Relaxed structures from a DFT study of an O vacancy near the interface of Al2O3 on In0.5Ga0.5As(110)

They can include metastable forms and reference structures, such as a clean host or a free molecule. Learned potentials proposed many of the starting structures, and made any amorphous part.

A reaction's end (Al60As54Ga30H5In24O89, charge +1), relaxed in r2SCAN:
262
Lattice="11.849 0 0 0 12.4576 0 0.4713 -0.3127 30.4117" pbc="T T T"
As 1.608 4.113 0.148
As 1.59 8.224 0.184
As 7.345 8.28 0.153
As 1.595 12.418 0.314
As 7.816 4.173 0.433
Ga 3.048 6.175 0.485
Ga 9.064 1.932 0.628
Ga 8.888 6.486 0.657
Ga 8.911 10.064 0.707
Ga 2.695 10.286 0.829
As 7.71 12.309 0.783
Ga 2.704 2.077 0.874
H 8.504 12.324 2.073
In 0.178 4.115 2.354
In 0.236 8.212 2.431
In 6.026 8.192 2.432
In 6.079 4.15 2.466
In 0.12 12.338 2.488
As 10.448 2.015 2.634
As 4.419 2.099 2.613
As 4.396 6.147 2.572
As 10.405 6.192 2.564
As 4.371 10.233 2.612
As 10.399 10.226 2.642
In 5.804 12.379 2.664
Ga 8.945 1.976 4.634
As 1.649 4.08 4.571
As 7.611 4.064 4.601
Ga 3.079 6.117 4.647
Ga 8.981 6.146 4.62
As 1.699 8.183 4.612
As 7.577 8.197 4.573
Ga 8.934 10.27 4.644
As 1.687 12.357 4.611
Ga 3.016 2.015 4.678
Ga 3.027 10.269 4.693
As 7.548 12.358 4.655
In 11.901 4.033 6.649
In 11.9 8.185 6.643
As 4.38 1.969 6.748
As 10.307 1.95 6.707
In 6 4.033 6.681
As 4.394 6.097 6.73
As 10.31 6.109 6.706
In 5.992 8.171 6.668
As 4.403 10.256 6.741
As 10.305 10.266 6.698
In 11.909 12.339 6.66
In 5.979 12.349 6.755
As 1.625 8.166 8.746
Ga 8.943 1.936 8.778
Ga 2.981 1.95 8.798
As 1.612 4.016 8.772
As 7.584 4.007 8.777
Ga 2.989 6.088 8.762
Ga 8.944 6.088 8.773
As 7.584 8.16 8.761
Ga 3 10.234 8.777
Ga 8.933 10.246 8.752
As 1.638 12.316 8.757
As 7.575 12.324 8.829
In 5.958 3.978 10.829
As 4.378 6.059 10.807
In 5.976 8.127 10.828
In 11.874 8.15 10.819
As 4.395 10.207 10.827
As 10.254 10.222 10.835
In 11.872 12.292 10.812
As 4.348 1.921 10.878
As 10.27 1.914 10.879
In 11.881 3.985 10.871
As 10.275 6.06 10.875
In 5.942 12.314 10.884
Ga 8.796 10.236 12.834
As 1.719 12.245 12.841
Ga 8.856 1.892 12.922
As 1.681 3.979 12.937
Ga 8.848 6.022 12.906
Ga 3.037 6.054 12.86
As 1.674 8.126 12.864
Ga 3.088 10.174 12.906
Ga 3.022 1.894 12.972
As 7.463 3.958 12.982
As 7.496 8.104 12.967
As 7.444 12.309 13.032
In 11.821 12.226 14.729
In 11.785 8.114 14.803
As 10.226 10.18 14.794
As 10.4 1.915 14.882
As 10.275 5.993 14.916
In 11.954 3.993 15.01
As 4.232 6.033 15.023
As 4.411 10.192 15.034
In 5.82 3.935 15.066
In 5.931 8.058 15.098
As 4.289 1.822 15.17
In 6.104 12.289 15.35
Ga 2.448 6.267 16.757
Ga 2.716 9.809 16.772
As 7.774 3.8 16.896
Ga 8.962 10.192 16.888
As 1.564 12.135 16.917
Ga 9.255 1.768 17.025
Ga 8.967 5.962 16.992
Ga 2.687 1.989 17.061
As 0.982 8.136 17.12
As 7.585 8.019 17.182
As 7.778 -0.149 17.443
As 1.268 4.06 17.389
H 3.519 9.459 18.184
O 10.464 10.058 18.223
H 7.128 3.747 18.259
O 3.515 6.639 18.288
Al 11.561 11.436 18.465
O 10.48 2.341 18.588
O 9.853 5.386 18.718
O 3.457 1.47 18.854
Al 10.971 4.033 18.998
O 5.016 4.137 19.117
Al 2.299 0.093 19.31
Al 3.842 5.378 19.449
Al 3.943 7.993 19.387
Al 7.205 8.475 19.631
O 5.36 9.095 19.564
O 1.004 11.084 19.643
Al 9.917 9.204 19.696
O 8.209 9.921 19.702
Al 11.201 1.204 19.8
O 8.977 7.702 19.776
Al 4.069 2.742 19.963
O 6.381 11.613 20.107
O 1.181 1.257 20.219
O 2.834 4.128 20.221
Al 9.106 6.053 20.223
O 3.386 11.305 20.228
H 10.483 11.634 20.287
O 5.975 2.357 20.394
Al 6.294 4.089 20.368
O 4.653 6.647 20.401
O 2.437 8.429 20.369
Al 5.016 10.611 20.401
O 7.422 5.449 20.484
O 0.914 5.89 20.495
Al 2.063 10.133 20.587
O 10.776 3.841 20.723
O 11.413 8.701 20.692
Al 6.381 0.744 20.781
Al 8.117 11.244 20.8
O 10.096 10.878 20.899
Al 0.92 7.524 20.969
O 8.125 0.603 21.082
O 6.868 7.994 21.4
Al 1.715 4.708 21.482
O 10.726 1.179 21.605
O 3.579 2.159 21.631
Al 5.996 6.412 21.558
Al 1.873 1.844 21.741
O 5.487 4.599 21.873
O 9.835 6.092 21.908
Al 11.311 10.03 22.025
O 5.291 0.441 22.073
O 5.071 10.193 22.147
Al 9.083 1.513 22.205
O 1.314 10.059 22.183
Al 10.203 4.352 22.265
O 1.138 3.26 22.446
O 7.815 10.546 22.427
O 8.776 3.224 22.637
Al 6.565 9.269 22.589
O 2.673 5.473 22.764
O 0.636 7.233 22.784
O 1.458 0.578 22.942
Al 4.845 2.007 22.983
Al 10.686 7.255 23.036
Al 11.517 0.498 23.056
O 5.224 6.695 23.112
O 10.469 8.983 23.188
Al 4.397 5.101 23.34
O 11.144 11.318 23.344
Al 4.811 11.639 23.257
O 9.002 0.517 23.682
O 11.188 4.508 23.714
Al 2.035 9.704 23.765
O 6.479 2.011 23.878
Al 2.024 6.68 23.938
O 2.963 8.23 23.866
O 4.32 3.466 24.008
Al 8.009 11.473 23.979
O 4.121 0.78 24.144
Al 7.604 3.361 24.119
O 6.234 8.759 24.213
O 3.283 10.928 24.154
O 6.302 11.741 24.202
O 11.203 1.68 24.308
Al 0.508 3.099 24.261
Al 4.604 7.703 24.414
Al 2.379 0.653 24.474
Al 10.769 10.108 24.627
O 6.894 4.805 24.665
O 10.192 6.817 24.662
O 2.1 2.33 24.924
O 3.714 6.078 24.927
O 0.748 9.728 24.936
O 8.923 10.362 24.977
Al 9.547 1.368 25.209
Al 6.033 0.719 25.282
O 8.844 2.998 25.349
Al 11.294 5.423 25.28
O 0.984 6.453 25.421
Al 3.736 2.873 25.558
O 12.131 3.906 25.848
O 7.769 0.525 25.939
Al 6.613 8.56 25.939
O 2.102 -0.117 26.028
Al 3.376 11.108 25.984
O 7.578 7.06 26.095
O 4.877 8.247 26.139
Al 9.327 7.094 26.193
O 5.04 1.869 26.329
Al 6.885 5.373 26.303
O 4.984 11.553 26.319
O 10.824 10.362 26.4
O 3.037 4.056 26.732
Al 3.845 5.675 26.668
O 10.254 5.706 26.78
O 2.574 9.79 26.839
Al 0.705 9.997 26.789
Al 9.034 10.162 26.805
O 10.145 1.491 26.855
O 7.187 9.887 26.942
O 5.429 5.503 27.138
Al 9.036 3.125 27.151
Al 1.363 3.729 27.242
Al 1.241 6.877 27.169
O 9.491 8.433 27.319
O 2.959 7.033 27.447
O 7.787 4.381 27.484
Al 3.792 8.638 27.522
O 12.2 8.333 27.605
Al 7.966 0.407 27.713
Al 5.805 10.806 27.705
Al 1.799 0.384 27.808
O 0.986 2.032 27.803
O 0.796 5.325 27.962
O 0.542 11.524 27.958
O 9.124 11.54 27.98
Al 4.991 1.278 28.083
Al 11.129 1.914 28.24
O 6.33 -0.046 28.296
O 3.429 0.601 28.266
O 8.083 2.057 28.25
O 10.448 3.562 28.323
Al 10.91 5.262 28.371
O 4.786 9.653 28.494
Al 10.716 8.306 28.648
Al 6.984 3.386 28.835
Al 10.769 11.537 28.795
O 5.46 2.647 29.005
O 10.547 6.654 29.372
O 10.724 0.77 29.501
O 10.611 9.871 29.506
H 4.589 5.872 29.751

A reaction's end (Al60As54Ga30H5In24O89, charge +1), relaxed in HSE06:
262
Lattice="11.849 0 0 0 12.4576 0 0.4713 -0.3127 30.4117" pbc="T T T"
As 1.617 4.124 0.16
As 1.597 8.229 0.2
As 7.349 8.271 0.165
As 1.609 12.434 0.321
As 7.812 4.159 0.435
Ga 3.062 6.186 0.495
Ga 9.064 1.925 0.642
Ga 8.893 6.472 0.658
Ga 8.931 10.042 0.713
Ga 2.702 10.294 0.849
As 7.735 12.294 0.82
Ga 2.72 2.092 0.895
H 8.55 12.306 2.1
In 0.189 4.124 2.365
In 0.248 8.215 2.446
In 6.041 8.2 2.448
In 6.091 4.157 2.482
In 0.134 12.35 2.495
As 10.463 2.024 2.638
As 4.438 2.106 2.631
As 4.417 6.156 2.579
As 10.417 6.196 2.567
As 4.388 10.242 2.626
As 10.422 10.233 2.645
In 5.819 12.386 2.679
Ga 8.96 1.99 4.642
As 1.658 4.093 4.579
As 7.621 4.079 4.611
Ga 8.993 6.161 4.628
As 1.708 8.195 4.625
As 7.588 8.215 4.585
As 1.693 12.371 4.623
Ga 3.029 2.027 4.693
Ga 3.093 6.129 4.654
Ga 3.039 10.282 4.708
Ga 8.951 10.287 4.65
As 7.558 12.373 4.666
As 10.327 1.971 6.712
In 6.015 4.053 6.692
In 11.915 4.055 6.658
As 4.415 6.119 6.733
As 10.328 6.131 6.714
In 6.007 8.195 6.681
In 11.914 8.208 6.657
As 10.325 10.289 6.705
In 11.926 12.361 6.682
As 4.398 1.989 6.761
As 4.42 10.279 6.756
In 5.994 12.37 6.769
Ga 2.995 1.976 8.812
Ga 8.959 1.963 8.784
As 1.624 4.045 8.778
As 7.596 4.034 8.785
Ga 3.003 6.117 8.764
Ga 8.957 6.117 8.784
As 1.637 8.196 8.755
As 7.595 8.192 8.773
Ga 3.014 10.266 8.796
Ga 8.95 10.277 8.763
As 1.645 12.344 8.786
As 7.585 12.353 8.843
In 5.968 4.012 10.834
As 4.399 6.098 10.804
In 5.987 8.17 10.837
In 11.892 8.19 10.83
As 10.279 10.261 10.844
In 5.958 -0.108 10.902
As 10.295 1.947 10.881
As 4.364 1.952 10.891
In 11.898 4.02 10.877
As 10.299 6.098 10.883
As 4.408 10.249 10.851
In 11.897 12.327 10.859
Ga 8.816 10.278 12.842
Ga 8.875 1.935 12.919
As 1.704 4.019 12.932
Ga 3.05 6.103 12.852
Ga 8.856 6.068 12.908
As 1.688 8.177 12.873
Ga 3.102 10.234 12.94
As 1.706 12.288 12.916
As 7.465 -0.107 13.047
Ga 3.042 1.923 12.993
As 7.478 4.001 12.977
As 7.505 8.153 12.972
In 11.799 8.164 14.807
As 10.236 10.219 14.808
In 11.826 12.262 14.842
As 10.425 1.968 14.866
As 10.294 6.043 14.92
In 11.971 4.042 14.99
As 4.261 6.087 15.005
In 5.841 3.99 15.055
In 5.928 8.125 15.091
As 4.419 10.261 15.078
As 4.335 1.873 15.176
In 6.135 -0.116 15.369
Ga 2.472 6.336 16.724
Ga 2.681 9.94 16.809
As 7.781 3.862 16.895
Ga 8.983 10.239 16.904
Ga 2.691 1.911 17.044
Ga 9.313 1.864 17.021
Ga 8.948 6.027 16.975
As 0.996 8.193 17.116
As 1.46 12.19 17.054
As 7.57 8.077 17.182
As 1.344 4.104 17.332
As 7.835 -0.072 17.463
H 7.103 3.809 18.239
H 3.481 9.51 18.219
O 3.516 6.653 18.284
O 10.407 10.031 18.28
O 10.56 2.497 18.502
O 9.872 5.416 18.785
O 3.411 1.472 18.897
Al 11.116 4.186 18.893
O 5.004 4.127 19.121
H 10.649 0.386 19.19
Al 11.158 11.334 19.178
Al 2.189 0.145 19.35
Al 3.836 5.378 19.429
Al 3.898 8.004 19.389
Al 7.121 8.479 19.634
O 5.305 9.105 19.578
Al 9.828 9.143 19.735
O 8.144 9.897 19.713
O 8.871 7.678 19.815
O 0.902 11.214 19.851
Al 4.051 2.741 19.968
Al 11.221 1.816 20.06
O 6.36 11.614 20.09
O 2.83 4.136 20.219
Al 9.038 6.044 20.23
O 3.325 11.306 20.23
O 1.137 1.379 20.28
O 2.375 8.427 20.347
O 5.974 2.351 20.4
Al 6.26 4.078 20.382
O 4.611 6.649 20.405
Al 4.976 10.64 20.394
O 7.383 5.428 20.507
O 0.85 5.826 20.498
Al 2.019 10.138 20.608
O 10.973 3.602 20.656
O 11.361 8.607 20.685
O 10.168 10.817 20.737
Al 6.378 0.733 20.77
Al 8.163 11.239 20.776
Al 0.889 7.48 20.95
O 8.119 0.584 21.091
O 6.806 7.987 21.404
Al 1.729 4.692 21.49
Al 5.948 6.405 21.562
O 10.692 1.191 21.68
O 3.594 2.174 21.652
Al 1.905 1.843 21.805
O 9.901 5.962 21.833
O 5.447 4.592 21.873
Al 11.254 9.997 21.979
O 5.296 0.445 22.074
O 5.054 10.216 22.144
Al 10.297 4.242 22.208
O 1.271 9.993 22.193
Al 9.041 1.456 22.258
O 7.824 10.536 22.407
O 1.161 3.255 22.487
O 8.819 3.192 22.602
Al 6.542 9.281 22.574
O 2.675 5.471 22.755
O 0.633 7.175 22.765
O 1.457 0.549 22.954
Al 4.866 2.008 22.988
Al 10.691 7.197 22.999
Al 11.515 0.453 23.074
O 5.216 6.667 23.134
O 10.461 8.927 23.171
Al 4.378 5.085 23.345
O 11.095 11.276 23.305
Al 4.813 11.648 23.261
O 8.995 0.474 23.718
O 11.194 4.437 23.703
Al 2.017 9.695 23.764
O 6.511 2.012 23.863
Al 2.019 6.666 23.936
O 2.951 8.225 23.869
O 4.333 3.455 24.025
Al 8.009 11.428 23.971
O 4.137 0.775 24.144
Al 7.647 3.354 24.11
O 3.245 10.953 24.149
O 6.211 8.759 24.198
O 6.312 11.738 24.197
O 11.217 1.617 24.346
Al 0.517 3.044 24.29
Al 4.588 7.689 24.412
Al 2.397 0.598 24.482
O 6.947 4.793 24.65
O 10.175 6.748 24.615
Al 10.76 10.068 24.604
O 2.112 2.282 24.925
O 3.68 6.064 24.92
O 0.732 9.717 24.931
O 8.913 10.311 24.963
Al 9.547 1.33 25.234
Al 6.059 0.719 25.272
O 8.865 2.967 25.345
Al 11.292 5.381 25.258
O 0.966 6.432 25.406
Al 3.737 2.839 25.561
O 12.14 3.88 25.849
Al 6.611 8.536 25.918
O 2.095 -0.143 26.043
O 7.773 0.517 25.951
Al 3.366 11.087 25.997
O 7.577 7.038 26.074
O 4.878 8.212 26.129
Al 9.326 7.063 26.154
O 5.048 1.839 26.321
Al 6.892 5.346 26.288
O 4.981 11.508 26.303
O 10.813 10.351 26.377
O 3.033 4.027 26.727
Al 3.833 5.651 26.655
O 10.254 5.683 26.752
O 2.564 9.758 26.825
Al 0.691 9.983 26.781
Al 9.032 10.132 26.792
O 10.139 1.468 26.873
O 7.187 9.855 26.928
O 5.422 5.469 27.091
Al 9.032 3.092 27.155
Al 1.23 6.858 27.153
Al 1.362 3.708 27.253
O 9.496 8.401 27.28
O 2.948 7.009 27.434
O 7.777 4.343 27.474
Al 3.786 8.61 27.506
O 12.193 8.314 27.59
Al 7.963 0.381 27.721
Al 5.803 10.771 27.687
Al 1.794 0.359 27.827
O 0.983 2.013 27.816
O 0.789 5.308 27.951
O 0.533 11.497 27.958
O 9.117 11.51 27.97
Al 4.993 1.24 28.073
O 6.327 -0.083 28.285
O 3.432 0.566 28.251
Al 11.125 1.896 28.25
O 8.085 2.029 28.261
O 10.444 3.546 28.316
Al 10.902 5.246 28.347
O 4.783 9.621 28.472
Al 10.704 8.283 28.624
Al 6.982 3.353 28.835
Al 10.758 11.516 28.788
O 5.464 2.608 28.993
O 10.535 6.634 29.347
O 10.717 0.745 29.5
O 10.598 9.844 29.487
H 4.603 5.88 29.75

A reaction's end (Al60As54Ga30H5In24O89, charge +1), relaxed in HSE06:
262
Lattice="11.849 0 0 0 12.4576 0 0.4713 -0.3127 30.4117" pbc="T T T"
As 1.623 4.133 0.136
As 1.596 8.232 0.182
As 7.339 8.27 0.163
As 1.606 12.438 0.318
As 7.815 4.162 0.445
Ga 3.066 6.194 0.476
Ga 9.06 1.923 0.641
Ga 8.888 6.478 0.658
Ga 8.92 10.039 0.712
Ga 2.704 10.295 0.825
As 7.731 12.293 0.814
Ga 2.728 2.098 0.864
H 8.548 12.306 2.093
In 0.191 4.125 2.34
In 0.249 8.216 2.429
In 6.035 8.199 2.443
In 6.088 4.157 2.475
In 0.13 12.346 2.487
As 10.469 2.024 2.625
As 4.437 2.106 2.61
As 4.414 6.154 2.563
As 10.421 6.197 2.556
As 4.386 10.242 2.606
As 10.421 10.23 2.635
In 5.815 12.385 2.662
Ga 8.963 1.987 4.618
As 1.659 4.09 4.555
As 7.626 4.075 4.594
Ga 3.092 6.126 4.633
Ga 8.998 6.157 4.614
As 1.71 8.191 4.604
As 7.593 8.21 4.571
Ga 8.953 10.284 4.636
As 1.695 12.365 4.609
As 7.562 12.37 4.641
Ga 3.027 2.023 4.669
Ga 3.039 10.277 4.686
In 11.919 4.05 6.635
In 11.916 8.199 6.634
As 4.403 1.981 6.731
As 10.336 1.963 6.678
In 6.016 4.045 6.666
As 4.423 6.112 6.706
As 10.332 6.124 6.698
In 6.014 8.187 6.665
As 4.428 10.269 6.726
As 10.329 10.281 6.688
In 5.996 12.362 6.734
In 11.932 12.35 6.669
Ga 8.963 1.951 8.734
As 1.637 4.034 8.748
Ga 3.013 6.107 8.731
As 1.648 8.184 8.723
Ga 8.956 10.268 8.742
Ga 3.006 1.965 8.784
As 7.599 4.021 8.755
Ga 8.958 6.104 8.764
As 7.6 8.182 8.758
Ga 3.026 10.252 8.763
As 1.661 12.331 8.765
As 7.59 12.342 8.8
As 10.328 1.928 10.802
In 5.972 3.995 10.8
In 11.915 4.013 10.846
As 4.404 6.082 10.774
In 5.995 8.153 10.826
In 11.897 8.173 10.789
As 4.411 10.229 10.819
As 10.302 10.253 10.813
In 5.961 12.333 10.849
In 11.93 12.307 10.849
As 4.365 1.937 10.866
As 10.314 6.083 10.854
Ga 8.905 1.914 12.809
Ga 3.048 6.085 12.815
As 1.667 8.144 12.84
Ga 8.855 10.272 12.813
As 1.692 3.998 12.92
As 7.523 3.988 12.914
Ga 8.891 6.051 12.886
As 7.556 8.144 12.936
Ga 3.078 10.194 12.888
As 1.707 12.269 12.927
As 7.485 -0.126 12.972
Ga 3.043 1.913 12.971
As 10.465 1.92 14.78
In 11.805 8.136 14.803
As 10.238 10.194 14.812
As 10.297 6.01 14.94
As 4.328 6.116 14.924
In 11.873 12.195 14.916
In 5.891 4.022 14.98
In 12.008 4.052 15.028
As 4.405 10.163 14.999
As 4.39 1.915 15.104
In 6.028 8.106 15.073
In 6.001 12.265 15.19
Ga 8.779 1.624 16.441
Ga 2.576 6.364 16.651
Ga 2.714 9.95 16.787
As 7.78 3.846 16.868
Ga 8.988 10.212 16.912
Ga 2.833 1.959 17.04
As 1.638 12.257 17.002
Ga 9.069 5.981 17.077
As 1.046 8.186 17.088
As 7.618 8.014 17.212
As 1.511 4.184 17.291
As 7.582 12.239 17.333
H 11.414 2.476 17.757
H 7.018 3.601 18.143
H 3.505 9.496 18.194
O 3.572 6.659 18.256
O 10.359 10.209 18.309
O 11.069 2.784 18.599
O 3.425 1.483 18.922
O 9.994 5.491 18.869
O 5.026 4.118 19.154
Al 11.011 11.642 19.238
Al 11.448 4.51 19.257
Al 2.146 0.138 19.369
Al 3.867 5.382 19.409
Al 3.893 8.009 19.379
Al 7.12 8.507 19.65
O 5.294 9.113 19.588
Al 9.826 9.234 19.722
O 8.104 9.951 19.689
O 0.824 11.206 19.79
O 8.879 7.742 19.855
Al 4.047 2.747 20.004
Al 11.239 1.697 20.07
O 6.326 11.638 20.112
O 2.824 4.177 20.225
O 3.27 11.261 20.214
Al 9.036 6.095 20.258
O 2.31 8.37 20.298
O 1.202 1.373 20.364
Al 6.275 4.079 20.425
O 0.695 5.693 20.415
O 4.592 6.659 20.414
Al 4.941 10.65 20.401
O 5.98 2.356 20.454
O 7.388 5.441 20.491
Al 1.925 10.105 20.537
O 11.353 8.615 20.655
Al 6.359 0.733 20.832
O 10.912 3.593 20.777
O 10.098 10.814 20.811
Al 8.162 11.235 20.828
Al 0.818 7.428 20.877
O 8.098 0.577 21.149
O 6.792 7.998 21.415
Al 1.723 4.655 21.525
Al 5.928 6.425 21.571
O 3.599 2.228 21.702
O 10.714 1.223 21.785
Al 1.923 1.831 21.881
O 5.46 4.619 21.9
O 9.861 5.97 21.876
Al 11.245 10.004 21.981
O 5.245 0.446 22.108
O 1.258 9.991 22.172
O 5.029 10.217 22.152
Al 9.048 1.449 22.296
Al 10.218 4.233 22.276
O 7.795 10.527 22.441
O 1.182 3.258 22.552
Al 6.51 9.285 22.589
O 8.759 3.178 22.656
O 2.675 5.498 22.726
O 0.607 7.088 22.685
O 1.462 0.549 23.033
Al 4.851 2.008 23.039
Al 10.672 7.188 23.011
Al 11.518 0.45 23.145
O 5.197 6.687 23.145
O 10.486 8.916 23.18
O 11.098 11.269 23.331
Al 4.788 11.637 23.284
Al 4.377 5.097 23.361
O 11.154 4.417 23.748
Al 2.004 9.712 23.749
O 8.982 0.465 23.761
O 6.477 1.994 23.914
Al 2 6.667 23.922
O 2.916 8.225 23.858
Al 7.987 11.423 24.004
O 4.319 3.472 24.059
O 4.121 0.775 24.197
Al 7.611 3.332 24.156
O 6.18 8.767 24.214
O 3.252 10.93 24.178
O 6.286 11.725 24.219
Al 0.496 3.04 24.34
O 11.219 1.599 24.433
Al 4.558 7.707 24.419
Al 2.386 0.624 24.554
O 10.164 6.754 24.632
Al 10.755 10.059 24.614
O 6.923 4.784 24.679
O 3.653 6.07 24.921
O 0.734 9.718 24.938
O 2.106 2.301 24.99
O 8.899 10.29 24.974
Al 6.015 0.687 25.319
Al 9.528 1.318 25.273
Al 11.271 5.379 25.281
O 8.839 2.954 25.385
O 0.944 6.441 25.392
Al 3.737 2.859 25.605
O 12.13 3.892 25.888
Al 6.587 8.54 25.93
O 7.744 0.493 25.983
Al 3.361 11.076 26.015
O 2.093 -0.153 26.088
O 7.559 7.044 26.085
O 4.85 8.224 26.141
Al 9.307 7.07 26.165
Al 6.876 5.352 26.311
O 4.969 11.533 26.335
O 5.038 1.851 26.366
O 10.804 10.354 26.384
Al 3.816 5.667 26.661
O 3.025 4.047 26.763
O 10.229 5.687 26.768
Al 0.682 9.99 26.789
Al 9.019 10.132 26.801
O 10.103 1.455 26.918
O 2.551 9.76 26.852
O 7.168 9.858 26.942
O 5.403 5.493 27.104
Al 1.211 6.865 27.146
Al 9.006 3.091 27.188
Al 1.358 3.714 27.292
O 9.48 8.405 27.294
O 2.927 7.016 27.438
O 7.753 4.347 27.503
Al 3.767 8.613 27.53
O 12.176 8.317 27.59
Al 7.953 0.378 27.748
Al 5.794 10.776 27.713
O 0.971 2.011 27.84
Al 1.786 0.354 27.874
O 0.771 5.325 27.962
O 0.517 11.495 27.977
O 9.104 11.502 27.99
Al 4.986 1.247 28.111
O 6.316 -0.083 28.324
O 3.424 0.584 28.295
Al 11.114 1.897 28.269
O 8.055 2.029 28.289
O 10.43 3.548 28.335
Al 10.887 5.25 28.358
O 4.769 9.626 28.491
Al 10.694 8.284 28.63
Al 10.745 11.514 28.802
Al 6.963 3.358 28.866
O 5.445 2.613 29.043
O 10.523 6.638 29.358
O 10.709 0.744 29.52
O 10.591 9.841 29.498
H 4.609 5.895 29.736
